C on O's site next to Mg on Si's site in α-quartz SiO2 in P3221 (charge 0, C1 symmetry, atom: the defect's C, with 1 O and 1 Si as neighbours) was studied in r2SCAN (remark: the ground state's spin is unsure), where its largest wavenumber from the one-atom partial Hessian (rest of the lattice frozen) equals 1067 cm^-1, its single-atom vibrational frequency along the axis of intermediate stiffness with all other atoms frozen equals 419 cm^-1 and its lowest principal Einstein frequency of the atom with the rest of the lattice held fixed equals 281 cm^-1.